DFT results

Compound & Space group & System & Functional & Remark & Result \\
\hline
monoclinic Li1 O8 Ta3 & P2$_{1}$/c, no. 14 & - & SevenNet-0+D3(BJ) (machine-learned potential) & - & bulk modulus B 105 GPa \\
NiMn & P2/m & - & HSEsol & - & D(E) averaged from about 0.4 eV below to about 0.4 eV above E$_{F}$ 0.345 states/eV per atom; spin polarization near the Fermi level -38.17 %; maximum spin magnetic moment on a single atom 3.792 μ_B \\
monoclinic ordered K$_{1.5}$Na$_{0.5}$ZnSn & Pm, no. 6 & point defect Cs$_{K}$ (site 3 of 3), sublattice concentration 1/12 & optB88-vdW & doubtful: it includes the strain energy of another functional's geometry & substitution energy E$_{sub}$ 0.03 eV \\
monoclinic C3 Hf2 Mo2(001) surface & C2/m, no. 12 & slab thickness = 10.4 Å & hybrid DFT (HSE06) & - & theoretical bandgap energy 0.00 eV \\
tetragonal H4 K1 Mg1 Rb1(100) surface & I4mm, no. 107 & slab thickness = 10.1 Å & DFT (r2SCAN) & - & theoretical E$_{g}$^dir 3.135 eV \\
monoclinic Pb1 Se1 Sn1 Te1 & P2/m, no. 10 & - & hybrid DFT (HSE06) & - & theoretical bandgap energy 0.00 eV \\
CaCuBi & P-62m & (10-10) surface, 6.2 Å film & r2SCAN+D3(BJ)-ATM & doubtful & WF 2.75 eV \\
RbEuAsS3 & P21/c & Ba substituting for Rb, 1 in 4 & DFT (PBEsol) & - & lattice parameter a 8.808 Å; length of lattice vector b 8.264 Å; lattice constant c 8.668 Å; mean distance between the dopant and its 12 nearest neighbours 3.474 Å; ΔV$_{atom}$/V$_{atom}$ -0.440 % \\